compound & space group & case & theory & remark & isotropic part of the nitrogen-14 hyperfine tensor [MHz] & b(¹⁴N) in A∥ = a + 2b [MHz] & quadrupolar coupling constant CQ for nitrogen-14 [MHz] & atomic spin population (Voronoi partitioning) [electrons] \\
\hline
β-Si3N4 & P63/m & B on Si's site next to P on Si's site, charge -1, spin 1/2, about C1 symmetry, nucleus: N with 1 P at 1.71 Å and 2 Si at 1.74 to 1.75 Å, 1.71 Å from the atom with the most spin & DD-PBE0 on HSE06 geometries & this charge is never the stable one & 49.0 & 2.10 & -2.87 & 0.071 \\